## AuRb₃CsBr₃ in Amm2
r²SCAN results
ε(0): 5

## BiIn₂Sb in P-4m2
r²SCAN results
κph ∥ c at 300 K: 6.175 W/m-K

## Ga₂SbTe₄ in I4/m
HSE results
volume: 32 Å³ per atom

## spinel cadmium indium oxide in Fd-3m, (110) in-plane biaxial strain of +2%
vdW-DF-cx results
E(ε) − E(0): 7.034 meV atom⁻¹
half-trace of the in-plane stress tensor (compression negative): 4.015 GPa

## zinc blende manganese monotelluride
SCAN results
highest spin moment of any atom: 4.484 Bohr magnetons
experimental value: MnTe (NiAs type, P63/mmc): ordered moment = 5 μB (for Mn)

## uzonite (tetraarsenic pentasulfide), at 1 GPa
PBE0-1/3 results
theoretical energy gap: 3.6 eV

## MgCdZn3Se5 in R3m
SevenNet-0 (machine-learned potential) results
shear modulus (VRH average): 17.50 GPa
Hill-averaged Young's modulus: 47.04 GPa
elastic modulus C11: 74.08 GPa
elastic modulus C12: 41.05 GPa
elastic modulus C13: 33.67 GPa
elastic modulus C33: 88.10 GPa

## MoCr₂Nb₂Ta in Cmmm, (010) in-plane biaxial strain of +2.4%
GGA-PBEsol results
remark: without LO-TO splitting
maximum zone-center phonon frequency (no LO-TO splitting): 247 cm^-1

## MgLaCuP2 in P3m1
LDA results
volume: 20 Å³ per atom

## NbTaSi in Fmmm
optB88-vdW results
volume: 16 Å³ per atom

## Ac₃H₃I₂ClBr₃ in Cm
PET-OMat-S+D3(BJ) (machine-learned potential) results
remark: without LO-TO splitting
maximum zone-center phonon frequency (no LO-TO splitting): 1078 cm^-1

## Hf₃WTe₈ in P-6m2
optB88-vdW results
lowest zone-center optical phonon frequency (negative if imaginary): -32.36 cm^-1

## AlGaScN₃ in P3m1
r²SCAN results
electron effective mass m*: 0.50 m0

## Pb₃Sn₂Si₃ in Cmm2, (001) in-plane biaxial strain of -0.5%
PET-MAD-S 1.6 (machine-learned potential) results
remark: without LO-TO splitting
maximum zone-center phonon frequency (no LO-TO splitting): 399 cm^-1

## Cd₃BeS₄ in P-43m, (001) in-plane biaxial strain of +1%
r²SCAN results
volume: 22 Å³ per atom

## AgCd₃Nb₃Ta₃ in Amm2
r2SCAN+SOC results
density of states within about 0.4 eV of the Fermi energy: 0.585 states/eV per atom

## Al₆TiSc in Fm-3m
GGA-PBEsol results
density of states within about 0.4 eV of the Fermi energy: 0.428 states/eV per atom
shear modulus (VRH average): 73.34 GPa
Hill-averaged Young's modulus: 177.2 GPa
maximum phonon frequency at Γ (simulation cell): 365.8 cm^-1
mixing energy relative to TiAl₃ and ScAl₃ in the Pm-3m structure: 4.893 meV atom⁻¹
VRH Poisson's ratio: 0.208

## InAu₂Pd in F-43m
LDA (VWN) results
remark: doubtful: it includes the strain energy of another functional's geometry
relative total energy (P4/mmm phase taken as zero): 34.01 meV atom⁻¹

## PdNiAuIn in Pmmm, -2% biaxial strain in the (001) plane
OFR2 results
density of states within about 0.2 eV of the Fermi energy: 0.282 states/eV per atom
E(ε) − E(0): 9.458 meV atom⁻¹
half-trace of the in-plane stress tensor (compression negative): -4.963 GPa

## LaSiAl₃ in I4mm, constrained to the LaGaAl₃ lattice
r²SCAN results
theoretical energy gap: 0.0 eV

## SnCuCa in P4/nmm
HISS results
remark: without LO-TO splitting
maximum zone-center phonon frequency (no LO-TO splitting): 194 cm^-1

## GaZn₃InSe₆ in R3m
r2SCAN+D3(BJ) results
E_form: -0.7 eV per atom

## PbGe₂Si₅ in Pmm2
r²SCAN results
E_form: 0.2 eV per atom

## tetragonal YC2 in I4/mmm, +1% biaxial strain in the (001) plane
rSCAN results
density of states within about 0.2 eV of the Fermi energy: 0.247 states/eV per atom
average Fermi velocity: 9.537 10⁵ m/s
E(ε) − E(0): 2.106 meV atom⁻¹
half-trace of the in-plane stress tensor (compression negative): 2.520 GPa